First-principles data

formula & symmetry & case & theory & remark & result & experiment \\
\hline
Ag2HgSiSeS3 & Cm & - & DFT-HSE06 & - & calculated electronic band gap 1.35 eV & - \\
Pa2PrO6(01-12) & P-3m1 & - & DFT-r2SCAN & - & E_surf 1.12 J/m² & - \\
Co4PaB & P6/mmm & - & DFT-r2SCAN & the magnetic order is undecided & magnetization M 0.40 Bohr magnetons per atom & - \\
W2P & P2_1/m & - & DFT-r2SCAN & - & shear modulus μ 146 GPa; elastic modulus 374 GPa & - \\
Cu16AgLa7O32 & P2 & - & r2SCAN+U & the magnetic order is undecided & largest site-resolved magnetic moment 0.61 μ_B; μ_0M_s 0.10 T; magnitude of the spin polarisation P at the Fermi energy 100 %; energy gain of the FM state over the most stable alternative spin configuration 4 meV per magnetic atom & - \\
Bi4K2O11 & R-3c & - & DFT-r2SCAN & - & mass density 7.47 g/cc; E_coh per atom 3.58 eV atom⁻¹; density of states at the Fermi level 0.035 per eV per atom & - \\
Nb8BeCa7F48 & P1 & - & DFT-r2SCAN & - & shear modulus μ 13 GPa; elastic modulus 25 GPa & - \\
Ag4VWO8 & F-43m & - & DFT-r2SCAN & - & formation enthalpy -1.35 eV atom⁻¹ & - \\
cadmium(II) telluride & - & - & DFT-HSE06 & - & calculated electronic band gap 1.51 eV & band gap = 1.49 eV (300 K) \\
Ti2Hg2N & P-3m1 & - & DFT-r2SCAN & - & mass density 10.77 g/cc; formation energy ΔEcp relative to the most competing phases 30 meV/atom; E_coh per atom 3.90 eV atom⁻¹; density of states at the Fermi level 0.47 per eV per atom & - \\
Bi3Sr5(11-21) & P6_3/mcm & - & r2SCAN+rVV10 & - & E_surf 0.70 J/m² & - \\
ordered Mg0.7Zn0.3O & P-6m2 & - & derived from a search for surface states (r2SCAN) & may differ on a face or cut of like energy & surface band gap as a percentage of the bulk gap at the semi-local level 87 % & - \\
Al4W & Cm & - & the RPA on the rivals' mixture (on r2SCAN's orbitals) & - & E_RPA(compound) − E_RPA(competing phases) 5 meV/atom & - \\
AlGaAg2O4 & P-3m1 & - & DFT-r2SCAN & - & mass density 6.80 g/cc; formation energy ΔEcp relative to the most competing phases 8 meV/atom; E_coh per atom 4.74 eV atom⁻¹ & - \\
KHf2Zr2N5 & R-3m & - & DFT-PBEsol & - & magnetization M 0.00 Bohr magnetons per atom & - \\
ordered NiGe0.125Si0.875(01-1) & P-1 & no spin & DFT-r2SCAN & - & work function φ 4.67 eV & - \\
In2ScTl3Se6(131) & C2/m & - & r2SCAN+rVV10 & - & E_surf 0.38 J/m² & - \\
ordered In0.75Al0.25N & I-42m & - & r2SCAN+rVV10 & - & volume 14.0 Å³/atom & - \\
zinc blende boron monophosphide(311) & - & - & DFT-r2SCAN & may be polar & E_surf 2.20 J/m² & - \\
AlGa2InO6 & Pna2_1 & - & r2SCAN+rVV10 & - & shear modulus μ 78 GPa; elastic modulus 206 GPa & - \\
MgCa3Te4 & R-3m & - & DD-RSH-CAM with spin-orbit coupling & - & calculated excess of the smallest direct bandgap over the fundamental bandgap at the DD-RSH-CAM level 0.99 eV & - \\
ZnBa2S3 & Pnma & - & DFT-r2SCAN & - & K0 47 GPa & - \\
Sc3RbO5 & Cmcm & - & DFT-r2SCAN & - & K0 88 GPa & - \\
In10Cd4CuAg5Li4S24 & P-4 & - & r2SCAN+rVV10 & - & magnetization M 0.00 Bohr magnetons per atom & - \\